Within r2SCAN+rVV10, TlBiTe₂ (thallium bismuth telluride) (space group R-3m) is found to have a magnetic moment per atom of 0.0 μB per atom. Within hybrid DFT (HSE06), SrCa₂BiN₃ (space group C2/m) is found to have a magnetic moment per atom of 0.0 μB per atom. Fe₂In₂Th₄GeAsO₁₀ (space group P4mm) was studied in DFT (r2SCAN), where its magnetic moment per atom equals 0.0 μB per atom. Within DFT (r2SCAN), TiO₂ (titania) (space group Pn-3m) is found to have a magnetic moment per atom of 0.0 μB per atom.